RPBE//rev-vdW-DF2 run on the reaction AlCl3I* → AlCl2I* + Cl* on Al-terminated Al3Ta(110) finished: activation barrier from the adsorbed reactant = 0.75 eV
optB88-vdW//rev-vdW-DF2 run on elementary step CH3C(CH2)NC(CH3)NC(CH2)CH2* + * → CH3C(CH)NC(CH3)NC(CH2)CH2* + H* on Cu(111) (remark: the same calculation in rev-vdW-DF2 missed its lab check) finished: activation barrier from the adsorbed reactant = 1.25 eV
r²SCAN+rVV10//rev-vdW-DF2 run on dissociation of adsorbed CH2CHC into adsorbed CHCHC and an adsorbed H atom on Ni-terminated δ-Ni2Si(100) (axes b < a < c) (remark: the same calculation in rev-vdW-DF2 missed its lab check) finished: activation barrier from the adsorbed reactant = 0.97 eV
rev-vdW-DF2 run on decomposition of chemisorbed or physisorbed SiH2Cl2 to surface-bound SiHCl2 and H on Si/Ti-terminated Ti5Si3(0001) (remark: this method missed its lab check; the program warned about an electronic state; the saddle has no imaginary mode on a rigid slab; it probably has a faster way to split) finished: activation barrier from the adsorbed reactant = 0.40 eV
RPBE//rev-vdW-DF2 run on NH3* → NH2* + H* on Ru(10-15) already carrying 8.9 × 10¹⁴ O adatoms/cm², slab cell with a surface area of 1.35 nm² (remark: the layer rearranges into a higher form than its reference, and a lower one may exist; the barrier may be too high, as the path starts above the reactants' lowest state; the search may have missed a lower arrangement of the layer) finished: activation barrier from the adsorbed reactant = 1.53 eV, reverse activation barrier from the separately adsorbed products = 1.08 eV
optB88-vdW//rev-vdW-DF2 run on I atom transfer from adsorbed SiCl3I to the Si-terminated NiSi2(111) surface, leaving SiCl3* (remark: the same calculation in rev-vdW-DF2 missed its lab check) finished: activation barrier from the adsorbed reactant = 0.44 eV, energy of the transition state relative to the gas-phase reactant = -0.18 eV
optB88-vdW//rev-vdW-DF2 run on elementary step CH3NCH* + * → CH2NCH* + H* on Ir(111) (remark: the same calculation in rev-vdW-DF2 missed its lab check) finished: activation barrier from the adsorbed reactant = 0.92 eV
r²SCAN+rVV10//rev-vdW-DF2 run on dissociation of surface-bound cyclo[CH(SiCl3)CHCHCHCH] into cyclo[CH(SiCl2)CHCHCHCH]* and Cl* on Mo3Si(110) terminated by Si (remark: the same calculation in rev-vdW-DF2 missed its lab check; DFT didn't follow the whole path) finished: activation barrier from the adsorbed reactant = 0.70 eV, energy of the transition state relative to the gas-phase reactant = -0.12 eV
rev-vdW-DF2 run on decomposition of chemisorbed or physisorbed CH3N to surface-bound CH3 and N on Al/Co-terminated CoAl(110) (remark: this method missed its lab check) finished: activation barrier from the adsorbed reactant = 1.68 eV
rev-vdW-DF2 run on decomposition of adsorbed Ta(NH2)Br3 to adsorbed Ta(NH)Br3 and adsorbed H on the nitrogen-terminated (10-11) face of ε-TaN (remark: this method missed its lab check) finished: activation barrier from the adsorbed reactant = 0.95 eV
optB88-vdW//rev-vdW-DF2 run on the reaction CO* → C* + O* on Si-terminated C49-TiSi2(021) (axes a < c < b) (remark: the same calculation in rev-vdW-DF2 missed its lab check) finished: activation barrier from the adsorbed reactant = 0.80 eV, energy of the transition state relative to the gas-phase reactant = -0.29 eV
rev-vdW-DF2 run on the reaction Mo(N(CH3)2)4* → Mo(CH3NCH2)(N(CH3)2)3* + H* on Si-terminated hexagonal MoSi2(10-11) (remark: this method missed its lab check; the barrier may be too low, as DFT didn't follow the whole path) finished: activation barrier from the adsorbed reactant = 1.08 eV, energy of the transition state relative to the gas-phase reactant = -1.43 eV
RPBE//rev-vdW-DF2 run on reaction CoCl* → Co* + Cl* on Co/Si-terminated CoSi(100) precovered with 15.4 Si per nm², slab cell with a surface area of 1.17 nm² (remark: the surface itself rearranges; the layer rearranges into a higher form than its reference, and a lower one may exist; the top lies below the separated reactants or products) finished: activation barrier from the adsorbed reactant = -0.18 eV, reverse activation barrier from the separately adsorbed products = 1.05 eV, energy of the transition state less that on the clean surface, both relative to the gas = -1.29 eV
RPBE//rev-vdW-DF2 run on reaction Si2H6* → 2 SiH3* on Si-terminated MnP-type RhSi(011) (axes b < a < c) (remark: the barrier may be far too high, as the path may not begin at the reactant's lowest pose; only an estimate, as no saddle converged) finished: activation barrier from the adsorbed reactant = 0.61 eV, energy of the transition state relative to the gas-phase reactant = 0.70 eV
optB88-vdW//rev-vdW-DF2 run on elementary step CH3C(CH2)N* + * → CH3C(CH)N* + H* on Co(0001) (remark: the same calculation in rev-vdW-DF2 missed its lab check) finished: activation barrier from the adsorbed reactant = 0.53 eV
RPBE//rev-vdW-DF2 run on splitting of molecularly adsorbed B2 into 2 B adatoms on Al/Ir-terminated IrAl(110) finished: activation barrier from the adsorbed reactant = 1.05 eV